Simulation summary

NbV₃O₁₀ [P1, #1] | SevenNet-0 (machine-learned potential) | Hill-averaged shear modulus GH 6.35 GPa | VRH Young's modulus 16.55 GPa | frequency of the highest optical mode at Γ in the computed cell 1011 cm^-1 | ΔH_mix relative to V₂O₅ (Cc) and Nb₂O₅ (Cc) 4.351 meV per atom | Poisson's ratio (Hill) 0.304 | polycrystalline longitudinal sound velocity 3.085 km s⁻¹
CsKHgO2 [I4mm] | SevenNet-l3i5+D3(BJ) (machine-learned potential) | Hill-averaged shear modulus GH 9.88 GPa | VRH Young's modulus 26.23 GPa | elastic stiffness constant C11 30.01 GPa | elastic stiffness constant C12 13.68 GPa | elastic stiffness constant C13 24.29 GPa | elastic stiffness constant C33 75.71 GPa
NiNbVO₆ [P1, #1] | r2SCAN | Hill-averaged shear modulus GH 36.44 GPa | VRH Young's modulus 98.29 GPa | largest local magnetic moment (spin contribution) 1.674 Bohr magnetons | Poisson's ratio (Hill) 0.349 | polycrystalline longitudinal sound velocity 5.696 km s⁻¹ | polycrystalline transverse sound velocity 2.745 km s⁻¹
ordered Sn₀.₂Ge₀.₄Si₀.₄ [R3m, #160] | SevenNet-l3i5 (machine-learned potential) | Hill-averaged shear modulus GH 29.00 GPa | VRH Young's modulus 74.79 GPa | elastic stiffness constant C11 99.95 GPa | elastic stiffness constant C12 39.95 GPa | elastic stiffness constant C13 37.81 GPa | elastic stiffness constant C33 102.0 GPa
BeZn₅O₆ [P31m, #157] | PET-OMat-S (machine-learned potential) | Hill-averaged shear modulus GH 52.36 GPa | VRH Young's modulus 139.3 GPa | frequency of the highest optical mode at Γ in the computed cell 678.5 cm^-1 | ΔH_mix relative to BeO (P63mc) and ZnO (P63mc) 28.07 meV per atom | Poisson's ratio (Hill) 0.330 | polycrystalline longitudinal sound velocity 6.250 km s⁻¹
CaAg₂Se₂ [P3̄m1, #164] | MACE-MPA-0 (machine-learned potential) | Hill-averaged shear modulus GH 20.23 GPa | VRH Young's modulus 53.42 GPa | elastic stiffness constant C11 76.98 GPa | elastic stiffness constant C12 40.05 GPa | elastic stiffness constant C13 32.62 GPa | elastic stiffness constant C33 81.54 GPa
BeHg₃S₄ [I4̄2m, #121] | PET-OMat-S (machine-learned potential) | Hill-averaged shear modulus GH 24.09 GPa | VRH Young's modulus 63.50 GPa | elastic stiffness constant C11 78.55 GPa | elastic stiffness constant C12 47.47 GPa | elastic stiffness constant C13 48.58 GPa | elastic stiffness constant C33 77.07 GPa
Ti₄HfRu [P4/mmm, #123] | PET-MAD-S 1.6 (machine-learned potential) | Hill-averaged shear modulus GH 53.60 GPa | VRH Young's modulus 137.1 GPa | elastic stiffness constant C11 211.1 GPa | elastic stiffness constant C12 41.36 GPa | elastic stiffness constant C13 75.85 GPa | elastic stiffness constant C33 130.9 GPa
HfGeO4 [Pmmm] | PBEsol | Hill-averaged shear modulus GH 106.2 GPa | VRH Young's modulus 274.4 GPa | Poisson's ratio (Hill) 0.291 | polycrystalline longitudinal sound velocity 6.760 km s⁻¹ | polycrystalline transverse sound velocity 3.668 km s⁻¹
In3TeIS [P3m1] | SevenNet-l3i5 (machine-learned potential) | Hill-averaged shear modulus GH 7.49 GPa | VRH Young's modulus 20.25 GPa | elastic stiffness constant C11 33.11 GPa | elastic stiffness constant C12 19.88 GPa | elastic stiffness constant C13 18.24 GPa | elastic stiffness constant C33 27.90 GPa
KLiSnS₂ [C2/m, #12] | PET-MAD-S 1.6+D3(BJ) (machine-learned potential) | Hill-averaged shear modulus GH 5.58 GPa | VRH Young's modulus 15.23 GPa | Poisson's ratio (Hill) 0.364 | polycrystalline longitudinal sound velocity 2.972 km s⁻¹ | polycrystalline transverse sound velocity 1.373 km s⁻¹ | Debye temperature from elastic constants 156.1 K
Sc₄HfNbCo₆ [I4/mmm, #139] | SevenNet-0 (machine-learned potential) | Hill-averaged shear modulus GH 18.92 GPa | VRH Young's modulus 54.10 GPa | elastic stiffness constant C11 172.4 GPa | elastic stiffness constant C12 107.2 GPa | elastic stiffness constant C13 109.7 GPa | elastic stiffness constant C33 157.6 GPa
BaAgBiS3 [P21/m] | PBEsol | Hill-averaged shear modulus GH 24.79 GPa | VRH Young's modulus 63.40 GPa | Poisson's ratio (Hill) 0.279 | polycrystalline longitudinal sound velocity 3.671 km s⁻¹ | polycrystalline transverse sound velocity 2.032 km s⁻¹
Sc₂O₂S [P3̄m1, #164] | PET-OMAD-S (machine-learned potential) | Hill-averaged shear modulus GH 75.28 GPa | VRH Young's modulus 192.2 GPa | elastic stiffness constant C11 237.0 GPa | elastic stiffness constant C12 105.2 GPa | elastic stiffness constant C13 93.65 GPa | elastic stiffness constant C33 231.3 GPa
RuRh₄Ga₅ [P4/mmm, #123] | SevenNet-0 (machine-learned potential) | Hill-averaged shear modulus GH 38.16 GPa | VRH Young's modulus 107.2 GPa | elastic stiffness constant C11 226.3 GPa | elastic stiffness constant C12 168.2 GPa | elastic stiffness constant C13 167.6 GPa | elastic stiffness constant C33 224.5 GPa
OsAgO₄ [I4̄, #82] | MACE-MPA-0 (machine-learned potential) (remark: doubtful: it relaxed to a cell whose proportions differ from the given one's by over 8%) | Hill-averaged shear modulus GH 3.85 GPa | VRH Young's modulus 10.42 GPa | elastic stiffness constant C11 22.14 GPa | elastic stiffness constant C12 9.99 GPa | elastic stiffness constant C13 9.40 GPa | elastic stiffness constant C33 11.42 GPa
InGa₄P₂As₃ [R3m, #160] | PET-OMAD-S (machine-learned potential) | Hill-averaged shear modulus GH 35.33 GPa | VRH Young's modulus 89.91 GPa | elastic stiffness constant C11 120.3 GPa | elastic stiffness constant C12 42.20 GPa | elastic stiffness constant C13 34.00 GPa | elastic stiffness constant C33 132.1 GPa
CaCd₄Zn₂ [I4/mmm, #139] | MACE-MPA-0 (machine-learned potential) | Hill-averaged shear modulus GH 7.32 GPa | VRH Young's modulus 20.70 GPa | elastic stiffness constant C11 40.59 GPa | elastic stiffness constant C12 39.12 GPa | elastic stiffness constant C13 28.09 GPa | elastic stiffness constant C33 103.3 GPa
Cr₃WSi₈ [C222, #21] | SevenNet-l3i5 (machine-learned potential) | Hill-averaged shear modulus GH 74.90 GPa | VRH Young's modulus 195.4 GPa | frequency of the highest optical mode at Γ in the computed cell 426.5 cm^-1 | Poisson's ratio (Hill) 0.304 | polycrystalline longitudinal sound velocity 6.521 km s⁻¹ | polycrystalline transverse sound velocity 3.458 km s⁻¹
CaPtAl [P6̄2m, #189] | PET-OMAD-S (machine-learned potential) | Hill-averaged shear modulus GH 35.25 GPa | VRH Young's modulus 93.62 GPa | elastic stiffness constant C11 126.4 GPa | elastic stiffness constant C12 68.75 GPa | elastic stiffness constant C13 70.23 GPa | elastic stiffness constant C33 147.3 GPa
Ga₄Al₂N₃P₃ [P3m1, #156] | PET-OMAD-S (machine-learned potential) | Hill-averaged shear modulus GH 55.34 GPa | VRH Young's modulus 142.7 GPa | elastic stiffness constant C11 181.0 GPa | elastic stiffness constant C12 72.44 GPa | elastic stiffness constant C13 69.03 GPa | elastic stiffness constant C33 239.0 GPa
Ba₂ZrPdO₆ [Fm3̄m, #225] | r2SCAN | Hill-averaged shear modulus GH 97.71 GPa | VRH Young's modulus 244.8 GPa | elastic stiffness constant C11 322.0 GPa | elastic stiffness constant C12 86.50 GPa | elastic stiffness constant C44 86.24 GPa
TiW₂NbSi₄ [Pmm2, #25] | PET-OMat-S (machine-learned potential) | Hill-averaged shear modulus GH 45.00 GPa | VRH Young's modulus 124.0 GPa | Poisson's ratio (Hill) 0.378 | polycrystalline longitudinal sound velocity 5.194 km s⁻¹ | polycrystalline transverse sound velocity 2.302 km s⁻¹ | Debye temperature from elastic constants 312.4 K
SrPbV2O8 [P-3] | PET-OMat-S (machine-learned potential) | Hill-averaged shear modulus GH 11.65 GPa | VRH Young's modulus 32.64 GPa | elastic stiffness constant C11 89.74 GPa | elastic stiffness constant C12 41.62 GPa | elastic stiffness constant C13 35.82 GPa | elastic stiffness constant C33 86.61 GPa